Simulation summary

Compound; Space group; Case; Method; Result
tetragonal Ta4N5; I4/m; Sb dopant on a Ta site, on 1 of 16 sublattice sites; r2SCAN; "length of lattice vector a 6.914 Å; lattice constant c 4.275 Å; average nearest-neighbor distance at the 6-coordinate dopant site 2.179 Å; relative change in mean atomic volume 1.680 %"
tetragonal Ti2In; I4/mmm; Mn dopant on a Ti site, on 1 of 18 sublattice sites; r2SCAN; density of electronic states g(E) within roughly 0.4 eV on either side of the Fermi level 0.831 states/eV per atom